Simulation summary

Within r2SCAN+rVV10 shifted to the HSE06 gap, FrGdZnS3 (Cmcm) is found to have a n(0) of 2.19, an ε$_∞$ of 4.79, a 589 nm refractive index of 2.28, a long-wavelength Δn of 0.095, a Δn at 589 nm of 0.116 and an Abbe number (ν$_d$) of 17.
F$_3$GeIn (Cm) was studied in r2SCAN+rVV10 shifted to the HSE06 gap, where its n(0) equals 1.84, its ε$_∞$ equals 3.40, its 589 nm refractive index equals 1.91, its long-wavelength Δn equals 0.091, its Δn at 589 nm equals 0.112 and its Abbe number (ν$_d$) equals 17.
Within r2SCAN+rVV10 shifted to the HSE06 gap, NpRb$_3$Se$_6$Y$_2$ (C2/m) is found to have a n(0) of 2.24, an ε$_∞$ of 5.03, a 589 nm refractive index of 2.43, a long-wavelength Δn of 0.164, a Δn at 589 nm of 0.329 and a threshold energy for direct absorption of 1 per micrometer of 2.29 eV.
Br$_2$CaCuO$_2$Sr (I4mm) was studied in r2SCAN+rVV10 shifted to the HSE06 gap, where its n(0) equals 2.00, its ε$_∞$ equals 4.00, its 589 nm refractive index equals 2.09, its long-wavelength Δn equals 0.224, its Δn at 589 nm equals 0.314 and its Abbe number (ν$_d$) equals 13.
AgLiP$_2$S$_6$ (C2/c) was studied in r2SCAN shifted to the HSE06 gap, where its n(0) equals 2.45, its ε$_∞$ equals 6.00, its 589 nm refractive index equals 2.62, its long-wavelength Δn equals 0.084, its Δn at 589 nm equals 0.120 and its Abbe number (ν$_d$) equals 9.6.
CsRbP3 (Fmmm) was studied in r2SCAN+rVV10 shifted to the HSE06 gap, where its n(0) equals 2.44, its ε$_∞$ equals 5.95, its 589 nm refractive index equals 3.33, its long-wavelength Δn equals 0.623, its Δn at 589 nm equals 1.932 and its threshold energy for direct absorption of 1 per micrometer equals 1.75 eV.
Within r2SCAN shifted to the HSE06 gap, AgAl$_2$CuS$_4$ (I$\bar{4}$2m) is found to have a n(0) of 2.32, an ε$_∞$ of 5.40, a 589 nm refractive index of 2.43, a long-wavelength Δn of 0.074, a Δn at 589 nm of 0.082 and a threshold energy for direct absorption of 1 per micrometer of 2.66 eV.
Within r2SCAN shifted to the HSE06 gap with spin–orbit coupling, F$_6$IrTl$_3$ (Immm) is found to have a n(0) of 1.85, an ε$_∞$ of 3.41, a 589 nm refractive index of 1.90, a long-wavelength Δn of 0.050, a Δn at 589 nm of 0.065 and an Abbe number (ν$_d$) of 18.
BaY$_2$O$_4$ (barium yttrium oxide) (Pnma) was studied in r2SCAN shifted to the HSE06 gap, where its n(0) equals 1.94, its ε$_∞$ equals 3.78, its 589 nm refractive index equals 1.98, its long-wavelength Δn equals 0.023, its Δn at 589 nm equals 0.025 and its Abbe number (ν$_d$) equals 43.
F$_5$LiW (C2/c) was studied in r2SCAN+U shifted to the HSE06 gap, where its n(0) equals 1.53, its ε$_∞$ equals 2.33, its 589 nm refractive index equals 1.55, its long-wavelength Δn equals 0.030, its Δn at 589 nm equals 0.026 and its threshold energy for direct absorption of 1 per micrometer equals 4.20 eV.
Within r2SCAN+rVV10 shifted to the HSE06 gap, C$_{13}$H$_9$NO$_6$ (P$\bar{1}$) is found to have a n(0) of 1.95, an ε$_∞$ of 3.82, a 589 nm refractive index of 2.14, a long-wavelength Δn of 0.824, a Δn at 589 nm of 1.144 and a threshold energy for direct absorption of 1 per micrometer of 3.01 eV.
C2H7K2NO13V2 (P-1) was studied in r2SCAN+U+rVV10 shifted to the HSE06 gap, where its n(0) equals 1.75, its ε$_∞$ equals 3.06, its 589 nm refractive index equals 1.78, its long-wavelength Δn equals 0.083, its Δn at 589 nm equals 0.098 and its Abbe number (ν$_d$) equals 29.
C$_{14}$H$_{14}$Cu$_2$I$_2$N$_4$ (P$\bar{1}$) was studied in r2SCAN+rVV10 shifted to the HSE06 gap, where its n(0) equals 1.98, its ε$_∞$ equals 3.91, its 589 nm refractive index equals 2.13, its long-wavelength Δn equals 0.358, its Δn at 589 nm equals 0.488 and its threshold energy for direct absorption of 1 per micrometer equals 2.48 eV.
K$_3$O$_6$RhSr$_2$ (C2/m) was studied in r2SCAN shifted to the HSE06 gap, where its n(0) equals 2.23, its ε$_∞$ equals 4.97, its 589 nm refractive index equals 1.79, its long-wavelength Δn equals 0.331, its Δn at 589 nm equals 1.390 and its threshold energy for direct absorption of 1 per micrometer equals 1.71 eV.
Within r2SCAN+rVV10 shifted to the HSE06 gap, Na2TlPuBr6 (R3) is found to have a n(0) of 1.77, an ε$_∞$ of 3.12, a 589 nm refractive index of 1.80, a long-wavelength Δn of 0.011, a Δn at 589 nm of 0.012 and an Abbe number (ν$_d$) of 35.
BaCeCrN4 (P21/m) was studied in r2SCAN shifted to the HSE06 gap, where its n(0) equals 2.69, its ε$_∞$ equals 7.26, its 589 nm refractive index equals 3.14, its long-wavelength Δn equals 0.342, its Δn at 589 nm equals 0.623 and its threshold energy for direct absorption of 1 per micrometer equals 2.37 eV.
Within r2SCAN+rVV10 shifted to the HSE06 gap, NaPaCl5 (C2/c) is found to have a n(0) of 1.66, an ε$_∞$ of 2.74, a 589 nm refractive index of 1.68, a long-wavelength Δn of 0.055, a Δn at 589 nm of 0.059 and an Abbe number (ν$_d$) of 43.
Within r2SCAN shifted to the HSE06 gap, Ba$_2$CaMg$_2$O$_{16}$Si$_4$Sr$_3$ (Pm) is found to have a n(0) of 1.75, an ε$_∞$ of 3.05, a 589 nm refractive index of 1.77, a long-wavelength Δn of 0.036, a Δn at 589 nm of 0.037 and an Abbe number (ν$_d$) of 60.
Cl$_6$Fr$_2$NaTl (Fm$\bar{3}$m) was studied in r2SCAN+rVV10 shifted to the HSE06 gap, where its n(0) equals 1.79, its ε$_∞$ equals 3.21, its 589 nm refractive index equals 1.84, its Abbe number (ν$_d$) equals 22, its threshold energy for direct absorption of 1 per micrometer equals 3.38 eV and its calculated excess of the optical onset over the energy gap equals 0.23 eV.
Within r2SCAN shifted to the HSE06 gap, LiYbO2 (I41/amd) is found to have a n(0) of 1.77, an ε$_∞$ of 3.14, a 589 nm refractive index of 1.79, a long-wavelength Δn of 0.014, a Δn at 589 nm of 0.017 and an Abbe number (ν$_d$) of 55.
AsBa$_2$InSe$_5$ (Cmc2$_1$) was studied in r2SCAN+rVV10 shifted to the HSE06 gap, where its n(0) equals 2.82, its ε$_∞$ equals 7.93, its 589 nm refractive index equals 3.31, its long-wavelength Δn equals 0.389, its Δn at 589 nm equals 0.769 and its threshold energy for direct absorption of 1 per micrometer equals 2.19 eV.
Within r2SCAN shifted to the HSE06 gap, Ag$_2$AsBiS$_4$ (Imma) is found to have a n(0) of 4.07, an ε$_∞$ of 16.6, a 589 nm refractive index of 5.11, a long-wavelength Δn of 0.140, a Δn at 589 nm of 0.383 and a threshold energy for direct absorption of 1 per micrometer of 1.67 eV.
Within r2SCAN shifted to the HSE06 gap, Ba$_3$LiO$_9$Ru$_2$ (Cmcm) is found to have a n(0) of 3.12, an ε$_∞$ of 9.71, a 589 nm refractive index of 3.36, a long-wavelength Δn of 1.129, a Δn at 589 nm of 0.987 and a threshold energy for direct absorption of 1 per micrometer of 0.76 eV.
BiI2Br (C2/m) was studied in r2SCAN shifted to the HSE06 gap with spin–orbit coupling, where its n(0) equals 2.60, its ε$_∞$ equals 6.78, its 589 nm refractive index equals 3.28, its long-wavelength Δn equals 0.244, its Δn at 589 nm equals 0.705 and its threshold energy for direct absorption of 1 per micrometer equals 2.10 eV.